First-principles data

## KAgPo in P4/nmm
r2SCAN+rVV10 results
V_zz(Po): 9.93 ×10²¹ V/m²
EFG asymmetry parameter η at the Po site: 0.00

## Ag2SbBr5 in Cm
r2SCAN+rVV10 results
mean net atomic charge of Ag from Bader analysis: 0.46 e
mean net atomic charge of Sb from Bader analysis: 1.36 e
mean net atomic charge of Br from Bader analysis: -0.46 e

## FeH3 in Pm-3m
DFT-r2SCAN results
wavelength at the reflectance minimum: 490 nm
dip reflectance: 36 %

## ScRuRhSi2 in I-4m2
DFT-r2SCAN results
number of electrons in occupied 3d states per Sc atom: 1.7
scandium 3d band centre (filled states only, Fermi level at zero): -2.19 eV
number of electrons in occupied 4d states per Ru atom: 7.6
ruthenium 4d band centre (filled states only, Fermi level at zero): -2.75 eV
number of electrons in occupied 4d states per Rh atom: 8.4
rhodium 4d band centre (filled states only, Fermi level at zero): -3.41 eV

## Cs5Au2OI in Immm
r2SCAN+rVV10 results
distance to the convex hull: 73 meV atom⁻¹
cohesion energy: 2.66 eV atom⁻¹
density: 5.12 g cm⁻³
ΔH_f (incl. SOC): -0.874 eV atom⁻¹

## HfMn2Ni9 in P4/mmm
DFT-r2SCAN results
remark: metallic, and in good metals electrons carry most of the heat
B/G: 1.98
longitudinal elastic wave velocity (v_l): 5.68 km s⁻¹
transverse elastic wave velocity v_t: 3.12 km s⁻¹
Debye sound velocity v_D: 3.48 km s⁻¹
Debye temperature θ_D: 456 K
minimum lattice thermal conductivity κ_min: 1.3 W/(m·K)

## LaCu2Al4Si in Pmm2
DFT-r2SCAN results
minimum Cu–Al interatomic distance: 2.41 angstrom
minimum Cu–Si interatomic distance: 2.44 angstrom
minimum La–Al interatomic distance: 3.20 angstrom

## Mg2NbIr3 in Cmmm
DFT-r2SCAN results
mean Bader basin volume V_Bader of Mg: 4.9 Å^3
mean Bader basin volume V_Bader of Nb: 11.6 Å^3
mean Bader basin volume V_Bader of Ir: 23.4 Å^3

## Ta4Mo3Mn in P4/mmm
DFT-r2SCAN results
minimum Ta–Mn interatomic distance: 2.70 angstrom
minimum Ta–Mo interatomic distance: 2.76 angstrom

## Na3TlCl4 in Pmmm
r2SCAN+rVV10 shifted to the HSE06 gap results
absorption threshold for vertical transitions at α = 1 μm⁻¹: 4.11 eV
calculated offset of the absorption onset above the band gap: 0.42 eV
absorption threshold for vertical transitions at α = 10 μm⁻¹: 4.49 eV
α_dir(589 nm): 0.00 per μm
maximum theoretical PV efficiency for a 0.5-micrometer-thick absorber (direct absorption only): 0.1 %

## YOBr in R-3m
r2SCAN+rVV10 results
distance to the convex hull: 20 meV atom⁻¹
cohesion energy: 6.14 eV atom⁻¹
density: 4.92 g cm⁻³

## Ca8AuSn2 in C2/m
DFT-r2SCAN results
net magnetization: 0.033 T
spin polarisation P(E_F): 45 %

## La6MgAl5 in Cmmm
DFT-r2SCAN results
minimum La–Al interatomic distance: 3.26 angstrom
minimum La–Mg interatomic distance: 3.36 angstrom

## Mg2Pt3Cu2 in Cmmm
DFT-r2SCAN results
absorptive part of the interband relative permittivity at 3 eV: 11
absorptive part of the interband relative permittivity at 5 eV: 5.5

## Mg14ZnCoO16 in P4/mmm
r2SCAN+U results
splitting between the top valence band and the next same-spin band: 0.01 eV

## Mg2RhIn3 in Pmma
DFT-r2SCAN results
bandwidth of hyperbolic dispersion: 0.00 eV
average interband ε₂ between 800 and 2500 nm: 34

## Ti3ON in R3c
DFT-r2SCAN results
ΔH_f: -1.95 eV atom⁻¹

## Zr6InSb2 in P-62m
DFT-r2SCAN results
ω_p: 2.18 eV
square root of the mean-square Fermi velocity: 3.73 ×10⁵ m/s
ρ_0 × λ: 39.5 ×10⁻¹⁶ Ω m²
lowest free-carrier plasma energy: 1.52 eV
largest principal plasma frequency: 3.11 eV
product of resistivity and electron mean free path along the most favourable axis: 20.0 ×10⁻¹⁶ Ω m²

## PbInVCl6 in P312
r2SCAN+U+rVV10 results
in-plane electron effective mass m*_ab: 8.4 m0
electron effective mass m_e* along the c direction: 4.7 m0

## Y2Rh5SiB2 in P4/mbm
DFT-r2SCAN results
absorptive part of the interband relative permittivity at 0.5 eV: 53
absorptive part of the interband relative permittivity at 0.75 eV: 44
absorptive part of the interband relative permittivity at 1 eV: 28
absorptive part of the interband relative permittivity at 1.25 eV: 22
absorptive part of the interband relative permittivity at 1.5 eV: 17
absorptive part of the interband relative permittivity at 2 eV: 17

## VNiPd in Pmmn
DFT-r2SCAN results
net magnetic moment μ: 0.00 μ_B/atom

## Mg13Al14 in Im-3m
DFT-r2SCAN results
ω_p: 7.00 eV
square root of the mean-square Fermi velocity: 9.37 ×10⁵ m/s
ρ_0 × λ: 10.0 ×10⁻¹⁶ Ω m²

## WPt9Zn2 in P4/mmm
DFT-r2SCAN results
number of electrons in occupied 5d states per W atom: 4.8
tungsten 5d band centre (filled states only, Fermi level at zero): -4.11 eV
number of electrons in occupied 5d states per Pt atom: 9.0
platinum 5d band centre (filled states only, Fermi level at zero): -3.64 eV
number of electrons in occupied 3d states per Zn atom: 10
zinc 3d band centre (filled states only, Fermi level at zero): -7.10 eV

## RbGe2Br5 in Cmcm
r2SCAN+rVV10 results
number of electrons in occupied 4p states per Rb atom: 6.0
band center ε_4p − E_VBM of occupied Rb states: -10.31 eV
number of electrons in occupied 4s states per Ge atom: 1.9
band center ε_4s − E_VBM of occupied Ge states: -6.65 eV
number of electrons in occupied 4p states per Ge atom: 1.7
number of electrons in occupied 4p states per Br atom: 5.4